DFT results

* Sr₀.₇Al₀.₃O₁.₁₅/4H-SiC: r2SCAN with hybrid band edges (remark: a learned potential made the glass) valence band step from Sr₀.₇Al₀.₃O₁.₁₅ to 4H-SiC 1.852 eV
* crystalline Os₃Ta deposited on HfSiO₄: r2SCAN with HSE06 band edges (remark: a learned potential made the glass; doubtful) p-SBH 4.097 eV
* crystalline ReTi deposited on ZrO₂: r2SCAN with HSE06 band edges (remark: a learned potential made the glass; doubtful) p-SBH 3.975 eV
* amorphous Tb2O3 on Ge(001): r2SCAN with dielectric-dependent hybrid r2SCAN band edges (remark: a learned potential made the glass; this method failed its lab check; 4f levels left out) valence band step from Tb₂O₃ to Ge 2.56 eV, internal photoemission barrier 3.02 eV
* crystalline Ta3HfN4 on amorphous Al2O3 with 2 O/nm² between them: r2SCAN with HSE06 band edges (remark: a learned potential made the glass; doubtful) p-SBH 3.055 eV
* crystalline Nb3Ti on amorphous Al2O3 with 4.5 O/nm² between them: r2SCAN with HSE06 band edges (remark: a learned potential made the glass; doubtful) p-SBH 4.175 eV
* MgNi on amorphous Al2O3: r2SCAN with HSE06 band edges (remark: a learned potential made the glass; doubtful) p-SBH 4.974 eV
* crystalline Pt3Ag on amorphous ZrO2 with 2 O/nm² between them: r2SCAN with HSE06 band edges (remark: a learned potential made the glass; doubtful) p-SBH 2.251 eV
* crystalline MoWN₂ deposited on ZrO₂, with 7 interfacial O atoms per nm²: r2SCAN with HSE06 band edges (remark: a learned potential made the glass; doubtful) p-SBH 3.666 eV
* largely disordered Y₃Nb deposited on ZrO₂: r2SCAN with HSE06 band edges (remark: a learned potential made the glass; doubtful) p-SBH 4.344 eV
* crystalline AlCr deposited on ZrO₂, with 4.5 interfacial O atoms per nm²: r2SCAN with HSE06 band edges (remark: a learned potential made the glass; doubtful) p-SBH 4.114 eV
* BiSi deposited on ZrO₂: r2SCAN with HSE06 band edges (remark: a learned potential made the glass; doubtful) p-SBH 3.686 eV
* Ti3Ca on amorphous ZrO2: r2SCAN with HSE06 band edges (remark: a learned potential made the glass; doubtful) p-SBH 4.38 eV
* crystalline Rh₃Zr deposited on HfO₂: r2SCAN with HSE06 band edges (remark: a learned potential made the glass; doubtful) p-SBH 3.602 eV
* crystalline MoAlN₂ deposited on HfO₂, with 2 interfacial O atoms per nm²: r2SCAN with HSE06 band edges (remark: a learned potential made the glass; doubtful) p-SBH 3.845 eV
* Y on amorphous HfO2: r2SCAN with HSE06 band edges (remark: a learned potential made the glass; doubtful) p-SBH 4.562 eV
* Zn₀.₇Sc₀.₃O₁.₁₅/4H-SiC: r2SCAN with hybrid band edges (remark: a learned potential made the glass) valence band step from Zn₀.₇Sc₀.₃O₁.₁₅ to 4H-SiC 1.868 eV
* crystalline MoOs on amorphous Al2O3: r2SCAN with HSE06 band edges (remark: a learned potential made the glass; doubtful) p-SBH 4.067 eV
* Ag(100)/1L BiOBr junction: r2SCAN+rVV10 with HSE06 band edges (remark: this method failed a lab check: a barrier's change between two contacts, against spectra) p-SBH 3.586 eV
* crystalline Zr3WC4 on amorphous HfO2 with 2 O/nm² between them: r2SCAN with HSE06 band edges (remark: a learned potential made the glass; doubtful) p-SBH 3.067 eV
* crystalline Cr₃Hf deposited on HfO₂, with 2 interfacial O atoms per nm²: r2SCAN with HSE06 band edges (remark: a learned potential made the glass; doubtful) p-SBH 4.224 eV
* crystalline Nb₃Ta deposited on ZrO₂: r2SCAN with HSE06 band edges (remark: a learned potential made the glass; doubtful) p-SBH 4.098 eV
* crystalline V₃NbC₄ deposited on Al₂O₃, with 2 interfacial O atoms per nm²: r2SCAN with HSE06 band edges (remark: a learned potential made the glass; doubtful) p-SBH 3.209 eV
* V₃Tc deposited on ZrO₂: r2SCAN with HSE06 band edges (remark: a learned potential made the glass; doubtful) p-SBH 3.89 eV
* crystalline Ti₃ZrN₄ deposited on HfSiO₄, with 2 interfacial O atoms per nm²: r2SCAN with HSE06 band edges (remark: a learned potential made the glass; doubtful) p-SBH 4.331 eV
* Nb3Ta on amorphous SiO2: r2SCAN with HSE06 band edges (remark: a learned potential made the glass; doubtful) p-SBH 5.338 eV
* crystalline TiZrN₂ deposited on HfSiO₄, with 2 interfacial O atoms per nm²: r2SCAN with HSE06 band edges (remark: a learned potential made the glass; doubtful) p-SBH 4.171 eV
* amorphous Ca0.9Hf0.1O1.1 on GaN: r2SCAN with hybrid band edges (remark: a learned potential made the glass) valence band step from Ca₀.₉Hf₀.₁O₁.₁ to GaN 0.648 eV
* crystalline Mo₃Sc deposited on Al₂O₃, with 4.5 interfacial O atoms per nm²: r2SCAN with HSE06 band edges (remark: a learned potential made the glass; doubtful) p-SBH 4.417 eV
* LuPO₄/4H-SiC: r2SCAN with hybrid band edges (remark: a learned potential made the glass) valence band step from LuPO₄ to 4H-SiC 2.061 eV
* AgMo deposited on ZrO₂: r2SCAN with HSE06 band edges (remark: a learned potential made the glass; doubtful) p-SBH 3.912 eV
* largely disordered Lu₃Al deposited on ZrO₂, with 7 interfacial O atoms per nm²: r2SCAN with HSE06 band edges (remark: a learned potential made the glass; doubtful) p-SBH 4.371 eV